Q: What does r²SCAN+rVV10 give for the band of the bend of CH bonded to two C and Ru (mixed with the skeletal bend at CH bonded to two C and Ru; the 4th highest in wavenumber of 4 such; 6 modes per cell) at the reacting site after the step N-H* + Ru(EtCp)(dmpd) → N-Ru(EtCp)* + Hdmpd (dmpd = 2,4-dimethylpentadienyl) on β-Si3N4(0001) with 6.0 NH2 and 6.0 NH per nm² (1.5 nm² cell) (remark: the product may have lower forms)?
A: The contrib. of named motion to band is 62 %.

Task: estimate the r²SCAN+rVV10 result for the band of the bend of OH bonded to Ga and In (the 3rd highest in wavenumber of 4 such; 2 modes per cell) at the reacting site before the step O-H* + O-AlCl2* → (O)2AlCl* + HCl (earlier: AlCl3 monomer binds at O-H and loses Cl as HCl) on amorphous InGaZnO4 with 6.9 OH per nm² (1.2 nm² cell) (remark: one small patch, and a learned potential made the glass; other bonds also changed, which the equation doesn't show).
Answer: contrib. of named motion to band 75 %

Task: estimate the r²SCAN+rVV10 result for the band of the Hf-O stretch of OH bonded to Hf (mixed with the motion of the slab's own bonds; one mode per cell) at the reacting site after the step O-HfBr3* + H2O → O-HfBr2(OH)* + HBr (earlier: HfBr4 binds at O-H and loses Br as HBr) on α-cristobalite SiO2(101) surface with 4.9 single silanol groups per nm² (A_cell = 1.6 nm²) (remark: the product may have lower forms; less sure, as it couples to atoms that were held).
Answer: contrib. of named motion to band 45 %

Task: estimate the r²SCAN+rVV10 result for the band of the Hf-Cl stretch of Cl bonded to Hf (one mode per cell) at the reacting site before the step O-H* + (O)2HfCl2* → (O)3HfCl* + HCl (earlier: HfCl4 binds at O-H and loses Cl as HCl, then the grafted group loses Cl as HCl to another O-H) on hydroxylated α-Al2O3(0001), with 15.3 bridging OH per nm² (1.4 nm² cell) (remark: less sure, as it couples to atoms that were held).
Answer: contrib. of named motion to band 73 %

Task: estimate the r²SCAN+rVV10 result for the band of the bend of OH bonded to two Hf (mixed with the Hf-O stretch of OH bonded to two Hf; the lower in wavenumber of 2 such; one mode per cell) at the reacting site before the step O-HfCl3* + H2O → O-HfCl2(OH)* + HCl (earlier: HfCl4 binds at O-H and loses Cl as HCl) on hydroxylated (-111) surface of monoclinic HfO2 with 2.3 terminal OH/nm² and 2.3 bridging OH/nm² (A_cell = 1.3 nm²).
Answer: contrib. of named motion to band 62 %

Task: estimate the r²SCAN+rVV10 result for the band of the bend of CH bonded to three Si (mixed with the scissor of AsH2 bonded to Si; 3 modes per cell) at the reacting site after the step AsH3(g) → AsH2* + H* (at the two atoms of one dimer (bare Si and bare C)) on clean Si(001)-(2×1) surface (A_cell = 2.4 nm²) (remark: the product may have lower forms).
Answer: contrib. of named motion to band 68 %

Task: estimate the r²SCAN+rVV10 result for the band of the rock of CH3 bonded to Si (mixed with the antisymmetric Si-C stretch of CH3 bonded to Si; the 2nd highest in wavenumber of 3 such; 2 modes per cell) at the reacting site before the step SiMe3* → SiMe2* + Me* (earlier: SiMe3(NMe2) dissociates at its bond to NMe2) on bare Ir(111) (1.0 nm² cell).
Answer: contrib. of named motion to band 63 %

Q: What does r²SCAN+rVV10 give for the band of the rock of CH3 bonded to C (mixed with the skeletal bend at CH bonded to two C and N; skeletal bend at N bonded to two C and two Mo; the 6th highest in wavenumber of 8 such; one mode per cell) at the reacting site after the step SiH3(NiPr2) → SiH3* + NiPr2* on bare Mo(110) (1.1 nm² cell) (remark: the product may have lower forms)?
A: The contrib. of named motion to band is 34 %.

Q: What does r²SCAN+rVV10 give for the band of the rock of CH3 bonded to C (mixed with the C-C stretch of CH3 bonded to C; the 2nd highest in wavenumber of 3 such; one mode per cell) at the reacting site before the step Et* + H* → C2H6 (earlier: C2H6 dissociates at a bond to H) on clean (111) surface of rhodium (A_cell = 1.0 nm²)?
A: The contrib. of named motion to band is 62 %.